Simulation summary

* tetragonal BaPt₂Cd₄ (space group P4₂/mnm), Zn-on-Cd substitution, substitution level 1/16: DFT-LDA (remark: doubtful: it includes the strain energy of another functional's geometry) energy of substitution 0.07 eV